- BaSrCdAs2 (space group Cmc2_1, no. 36), (100)-oriented surface, 4.5 Å film: TM (remark: doubtful: it includes the strain energy of another functional's geometry) surface energy γ 0.8 J/m^2
- Mn5PtC2 (space group Immm, no. 71): r2SCAN (remark: doubtful: the cell is unstable against strain in DFT) Voigt–Reuss–Hill shear modulus 83.20 GPa, Hill-averaged Young's modulus 199.3 GPa, ν_VRH 0.198, vL (polycrystal) 4.981 km s⁻¹, transverse elastic wave velocity in the polycrystal 3.057 km s⁻¹, elastic-constant Debye temperature TD 444.9 K
- Sr2CeIrO6 (space group P21/c), (010) surface, 11.7 Å film: HSE06 magnetic moment 0.1 μ_B/atom
- Cs2BaThS4 (space group P2/m, no. 10), S-site As (next to 1 Th), 12.5% As: PBEsol net spin magnetization integrated over the cell 1 Bohr magnetons, largest on-site spin moment 0.546 Bohr magnetons
- HfCo6Ge4Si2 (space group P312), Ga substituting for Ge (site 1 of 3), 1 in 12: r2SCAN cell length a 4.949 Å, cell length c 7.623 Å, average of the 6 shortest interatomic distances from the doping site 2.400 Å, change in average atomic volume 0.039 %
- Pt7Au2 (space group P-31m), (0001) surface, 6.9 Å film: PBEsol work function Φ 5.9 eV
- TaNb2W2Mo (space group Amm2): LDA mean density of states in a window of roughly ±0.4 eV centred on EF 0.704 states/eV per atom
- Ag2PO4 (space group Fddd, no. 70), (001)-oriented surface, 11.8 Å film: HSE06 work function Φ 8.1 eV
- Ti2CuAl3 (space group P3m1, no. 156), Cu-site Pt, 1 in 4: PBEsol mean density of states in a window of roughly ±0.4 eV centred on EF 0.727 states/eV per atom
- Ba2Al (space group P-62m, no. 189), (10-10)-oriented surface, 22.7 Å film: r2SCAN surface energy γ 0.4 J/m^2
- Zn3CdSSe2Te (space group Ima2, no. 46): HSE06 ΔH_mix relative to Cd4SSe2Te (Amm2) and Zn4SSe2Te (Amm2) 12.82 meV per atom
- HfZr2Cr2N5 (space group C2/m, no. 12): PBEsol (remark: without LO-TO splitting) highest phonon wavenumber at q = 0 (without LO–TO splitting) 648 cm-1
- Sc4Ru3Si, (110) film, about 9 Å thick (on the ordered crystal's own axes), with Ni for the outermost Ru: LDA work function Φ 4.1 eV
- Ba2Pt4Ga3Sb (space group C222, no. 21), neutral Ga vacancy defect (4-fold site), 30-atom cell: HSE06 mean density of states in a window of roughly ±0.4 eV centred on EF 0.365 states/eV per atom
- InAlB4N6 (space group P3m1, no. 156), Al-site Zn, 1 in 4: HSE06 (remark: doubtful: it includes the strain energy of another functional's geometry) substitution energy E_sub 3.9 eV
- Au6Cu5In, film, in (001) orientation,, about 13 Å thick ({110} on the underlying cubic axes), with Ni for the outermost Au: WC mean density of states in a window of roughly ±0.2 eV centred on EF 0.477 states/eV per atom
- Zr3GeO8 (space group Fmm2, no. 42), O-site Br (4-fold site), 1 in 16: MACE-MPA-0 (machine-learned potential) substitution energy E_sub 4.4 eV
- CuHg2BSe4 (space group I-4, no. 82), B-site Ga, 1 in 5: r2SCAN cell length a 5.799 Å, cell length c 10.95 Å, average of the 4 shortest interatomic distances from the doping site 2.404 Å, change in average atomic volume 2.547 %
- Al6P3AsSb2 (space group P3m1, no. 156), neutral Sb-on-As antisite, 48-atom cell, from the pure elements: HSE06 E_form 1.0 eV
- Ca3YZr2N6 (space group C2/m, no. 12), (010)-oriented surface, 15.1 Å film: LDA mean density of states in a window of roughly ±0.2 eV centred on EF 0.473 states/eV per atom
- FeCoNi, film, in (001) orientation,, about 11 Å thick (on the ordered crystal's own axes): HSE06 theoretical band gap 0.0 eV
- LaSc5Zn4, film, in (101) orientation,, about 10 Å thick (on the ordered crystal's own axes): HSE06 theoretical band gap 0.0 eV
- Ag2B2SSe3 (space group C2, no. 5), (100)-oriented surface, 9.0 Å film: HLE17 E_vac − E_VBM 6.9 eV
- ZnCN2 (space group R-3m, no. 166), (10-10)-oriented surface, 9.3 Å film: LDA (remark: doubtful: it includes the strain energy of another functional's geometry) surface energy γ 1.3 J/m^2
- BeZnS2 (space group I-42d, no. 122): PET-OMat-S+D3(BJ) (machine-learned potential) second-order elastic constant C44 63.24 GPa, ν_VRH 0.267, vL (polycrystal) 6.592 km s⁻¹, transverse elastic wave velocity in the polycrystal 3.718 km s⁻¹, elastic-constant Debye temperature TD 484.1 K
- Ag2Cu3In (space group Cm), (010) surface, 9.1 Å film: optB88-vdW work function Φ 4.1 eV
- Hf4ZrSe8Te2 (space group Cm): HSE06+D3(BJ) theoretical lowest direct bandgap 0.513 eV
- CsRbCd2P2 (space group P-3m1, no. 164), P-site C, 1 in 8: PBEsol (remark: doubtful) net spin magnetization integrated over the cell 0.291 Bohr magnetons, largest on-site spin moment 0.073 Bohr magnetons
- Co3NiCu2 (space group Pm, no. 6): MACE-MPA-0 (machine-learned potential) bulk elastic modulus 173 GPa
- TiNiCuAl (space group F-43m, no. 216), (110)-oriented surface, 8.3 Å film: LDA (remark: doubtful: it includes the strain energy of another functional's geometry) surface energy γ 2.2 J/m^2
- Ba2Cu2O3, film, in (100) orientation,, about 13 Å thick (on the ordered crystal's own axes), with Ca for the outermost Ba: r2SCAN theoretical lowest direct bandgap 1.933 eV
- LaCu4Ga6 (space group P-6m2), neutral La-on-Cu antisite (8-fold site), 33-atom cell, from the pure elements: PET-OMat-S (machine-learned potential) E_form 1.8 eV